DFT results

AlB2-type HfB2 in P6/mmm, -1.6% uniaxial strain along [0001] by optB88-vdW (remark: without LO-TO splitting) => highest Γ-point phonon frequency 777 cm⁻¹
F$_5$O$_7$V$_6$ in Amm2, no. 38, Amm2 ordered phase, 43% dissimilar pairs by PET-OMat-S (machine-learned potential) => average volume per atom 11 Å³/atom